hybrid DFT (HSE06) predicts that Mg<sub>2</sub>BeZn<sub>2</sub>Te<sub>5</sub> (space group No. 119) (-1.6% uniaxial strain along [110]) has an average Poisson strain of 0.573 %. DFT (r2SCAN) gives Be<sub>3</sub>Hg<sub>3</sub>SeTe<sub>5</sub> (space group No. 156) (+1% uniaxial strain along [0001]) an average Poisson strain of -0.307 %. DFT (r2SCAN) predicts that Zr7C3N4 (space group R-3m) (-1.5% uniaxial strain along [11-20]) has an average Poisson strain of 0.326 %. HSE06+D3 gives skippenite (Bi2Se2Te) (space group R-3m) (+2.4% uniaxial strain along [0001]) an average Poisson strain of -0.279 %.